Computed values

| Compound | Space group | System | Method | Result |
|---|---|---|---|---|
| PbMgCa | Pnma, No. 62 | (013) facet | r2SCAN+rVV10 | surface energy 0.84 J/m² |
| Ni3DyAs2 | C2/m, No. 12 | (11-3) facet | RPBE | OH adsorption energy using the revised PBE functional of Hammer, Hansen and Nørskov -0.79 eV; RPBE ΔE_ads(*Cl) -1.49 eV; difference in adsorption energy (Cl minus OH) calculated with the RPBE functional -0.697 eV |